First-principles data

compound; system; method; remark; result
pair of neutral Sc and Os atoms in vacuum; lowest electronic state found, relative to the separated-atom limit; scalar-relativistic PBE0; not checked against measurements; "potential energy of interaction with the atoms 0.3 Å apart 9004.9 eV; potential energy of interaction with the atoms 0.35 Å apart 6023.5 eV; potential energy of interaction with the atoms 0.4 Å apart 4129.2 eV; potential energy of interaction with the atoms 0.45 Å apart 2893.5 eV; potential energy of interaction with the atoms 0.5 Å apart 2079.2 eV; potential energy of interaction with the atoms 0.6 Å apart 1144.0 eV"
pair of neutral Ar and Te atoms in vacuum; lowest electronic state found, relative to the separated-atom limit; scalar-relativistic LDA; not checked against measurements; "potential energy of interaction with the atoms 0.6 Å apart 980.3 eV; potential energy of interaction with the atoms 0.7 Å apart 584.9 eV; potential energy of interaction with the atoms 0.8 Å apart 368.4 eV; potential energy of interaction with the atoms 0.9 Å apart 244.3 eV; potential energy of interaction with the atoms 1 Å apart 165.7 eV; potential energy of interaction with the atoms 1.1 Å apart 113.6 eV"